DFT-PBEsol gives body-centered cubic niobium (-1.6% (110) biaxial strain) a density of states within about 0.2 eV of the Fermi level of 1.509 states/eV per atom, a mean Fermi velocity of 5.611 10⁵ m/s, an energy relative to the unstrained cell of 5.161 meV/atom and a mean in-plane stress, positive in tension of -2.510 GPa.
DFT-r2SCAN gives Ti3VB4 [Cm] (+1.5% [100] uniaxial strain, lateral dimensions fixed) a density of states within about 0.2 eV of the Fermi level of 0.451 states/eV per atom, an energy relative to the unstrained cell of 2.961 meV/atom and a uniaxial stress, positive in tension of 6.456 GPa.
DFT-PBEsol predicts that Ti3NbSi2 [Fmm2] (lattice parameters set to ZrTi3Si2 values) has a density of states within about 0.2 eV of the Fermi level of 0.594 states/eV per atom.
mBJ predicts that SrCu2O2 [I4_1/amd] has a theoretical band gap of 2.15 eV. When it is measured, the band gap is 3.2 eV (p-type).
PBEsol+SOC gives BaCo3Cu2 [P6/mmm] a net moment of 0.70 μB per atom.
r2SCAN+D3(BJ) predicts that NbSiSe [P4/nmm] (-0.8% (001) biaxial strain) has a lattice constant a of 3.391 Å, a lattice constant c of 9.399 Å, a density of 6.145 g/cm³, a mean distance to the nearest neighbour of 2.571 Å, a shortest distance from Se to its first shell of neighbours of 2.696 Å and a longest distance from Se to its first shell of neighbours of 2.696 Å.
PET-MAD-S 1.6 (machine-learned potential) gives Fr8ZrTiTe8 [Amm2] (remark: without LO-TO splitting) a top optical phonon of 275 cm⁻¹.
vdW-DF2 gives PbTiAs2O8 [C2/m] (+1.5% (010) biaxial strain) (remark: doubtful) a hole mass (harmonic mean over directions) of 2.374 m_e.
HSE06+D3(BJ) gives C5H4N2O3S2 [P-1] (-3.6% (001) biaxial strain) a theoretical smallest direct gap of 3.187 eV.
mBEEF predicts that ZrRh6Al [P4/mmm] has a theoretical band gap of 0.00 eV.
MACE-MPA-0 (machine-learned potential) predicts that HfZr2CrC4 [P-1] (P-1 configuration) has a transverse speed of sound in a polycrystal of 4.140 km/s and an elastic Debye temperature of 598.4 K.
r2SCAN+SOC predicts that NbMoCu2Al4 [P-4m2] has a volume of 14.6 Å³ per atom.
DFT-PBEsol gives ordered K2Na0.5Li0.5BP2 [Cm] (at 2 GPa) a hole mass (harmonic mean over directions) of 1.008 m_e and a median energy of the optical transitions of 4.034 eV.
PET-OMat-S (machine-learned potential) predicts that Li4MnVP3O12 [P1] has a bulk modulus of 81 GPa.
DFT-r2SCAN gives Y5ScNi2Zn4 [C2/m] (+3% (001) biaxial strain) a longest distance from Sc to its first shell of neighbours of 3.570 Å and a strain normal to the (001) plane of -2.061 %.
r2SCAN+rVV10 gives TeOCl4 [I4/m] a shear modulus (Hill average) of 15.79 GPa, a Young's modulus (Hill average) of 39.04 GPa and a Poisson's ratio (Hill average) of 0.237.